Computed values

* a-InGaZnO<sub>4</sub> at a low density of 5.24 g/cm³, O atom (bonded to 2 In and 2 Zn; 3.11 Å from the defect) at interstitial H (charge +1; as a hydroxyl; nearest metals In at 2.6 Å, Zn at 2.6 Å, Ga at 2.7 Å, In at 2.8 Å and Zn at 2.8 Å): LAK on r2SCAN geometries (remark: such values missed their lab check; a learned potential made the glass) quadrupole coupling C_Q of ¹⁷O -3.29 MHz
* cubic In<sub>2</sub>O<sub>3</sub>, zirconium on the indium site, In site with C2 symmetry, charge state +1, free-carrier scattering neglected, defect concentration 1 × 10²⁰ cm⁻³, at 300 K, within the RTA: PBEsol (partly with r2SCAN force constants) + T-matrix and Boltzmann transport (remark: the same calculation in r2SCAN missed its lab check on dopants that give free carriers; the defect's scattering is probably a little low) phonon frequency (below which 50% of the heat is carried) 1.5 THz, phonon mean free path (below which 50% of the heat is carried) 130 nm
* a free-standing (001) film of 12 cation layers cut from polar orthorhombic (Pca21) HfO2, polar axis c, with 1 × (OH⁻ added on the positive face and H⁺ added on the negative face) per 26 Å² cell: r2SCAN+rVV10 (remark: not checked against measurements; sensitive to the arrangement of H; the k-mesh can miss a band edge) ionisation energy (polarization's positive face) 7.03 eV, ionisation energy (polarization's negative face) 6.38 eV, electron affinity (polarization's positive face) 3.07 eV, electron affinity (polarization's negative face) 2.42 eV, theoretical band gap (counting any surface states) 3.96 eV
* magnesium at the Σ5 (210)[001] symmetric tilt grain boundary in fcc rhodium, replacing rhodium 1.8 Å from the grain-boundary plane, one solute atom for every 0.81 nm²: DFT-r2SCAN (remark: this method missed its lab check) segregation energy from a substitutional site in bulk Rh (negative if bound) -0.31 eV
* Si–O bond cleavage in SiF<sub>3</sub>-OGe(OH)<sub>3</sub> (a cluster model of SiGe oxide) by aqueous OH⁻, extra explicit waters: 3, etchant: 1 M, mechanism: associative, path: alternative to the lowest found: PBE0-D3(BJ)/SMD//B3LYP-D4 (remark: this method missed its lab check) Gibbs energy barrier at 25 °C (largest rise from the reactants or any minimum reached first) 77.7 kJ/mol
* reaction Ti(N(CH3)2)2(C2H5)Cl* → Ti(N(CH3)2)2Cl* + C2H5* on Al-terminated Al3Ti(110): RPBE//rev-vdW-DF2 (remark: this method puts whole depositions too far uphill) reaction energy (each species adsorbed separately) -0.72 eV
* F-modified (100) Si (2×1 reconstruction, starting termination of one H per dimer atom, 6.8 F-for-H substitutions per nm²), recoil ejection of F from the surface, momentum imparted along the outward normal to the topmost atom, F, held to the surface by 1 F-Si bond, 1.18 nm² surface cell at 0 K: DFT-r2SCAN (remark: this method missed its lab check on differences between elements' cohesive energies) frozen-atom removal energy (to take neutral F far away with every atom frozen) 5.72 eV
* Mg-doped Σ3 (111)[1-10] symmetric tilt grain boundary of fcc Al, area per solute atom of 0.83 nm²: DFT-r2SCAN (remark: not checked against measurements) free-surface segregation energy from a substitutional site in bulk Al (negative if bound) (solute at its most stable site on either fracture surface) -0.30 eV
* aqueous-phase reaction of HF, aided by H<sub>3</sub>O⁺, with the silicon nitride model compound Si(NH<sub>2</sub>)<sub>2</sub>(OH)-NHSiH<sub>3</sub> to break the Si–N bond, 1 M pre-complexed etchant, +3 explicit H2O, associative route: LC-ωPBE-D3(BJ)/SMD//B3LYP-D4 (remark: this method missed its lab check; in ωB97M-V/SMD it lies below a neighboring minimum, so is no barrier from that side) Gibbs energy of the second transition state relative to the separated reactants (2 H transfers, 25 °C) -55.5 kJ/mol
* MgO in Fm-3m, Y on Mg's site, charge +1: PBEsol (partly with r2SCAN force constants) + T-matrix (remark: not checked against measurements; the defect's scattering is probably a little low; a weak resonance can come from the cell's size) resonant phonon-scattering frequency 5.0 THz
* gaseous Ni(CO)(PMe3), name: carbonyl(trimethylphosphine)nickel: binary-encounter-Bethe (BEB) theory on Hartree-Fock orbitals with an ωB97M-V threshold (remark: not checked against measurements; its ionization threshold is unsure; Hartree-Fock's electronic state may differ from DFT's) total electron-impact ionization cross section at 50 eV 16.6 Å², total electron-impact ionization cross section at 70 eV 18.1 Å², total electron-impact ionization cross section at 100 eV 18.1 Å², total electron-impact ionization cross section at 200 eV 15.3 Å², total electron-impact ionization cross section at 500 eV 9.62 Å², total electron-impact ionization cross section at 1000 eV 6.04 Å²
* Ga-substituted Ge (Fd-3m, dopant site fraction 3.12%, dopant density 1.4×10²¹ cm⁻³), periodically repeated neutral dopants, lattice constants fixed at the undoped r2SCAN values, no SOC, L-point conduction band edge: HSE06 on r2SCAN geometries (remark: this method missed its lab check; the band edge that is followed isn't the host's outermost in this method) theoretical change in the band gap (undoped host with as many holes in jellium) -0.017 eV